Simulation summary

Task: estimate the r²SCAN result for the CaFe2O4-type CaCo₂O₄ (100) surface (no spin).
Answer: surface energy 1.54 J/m²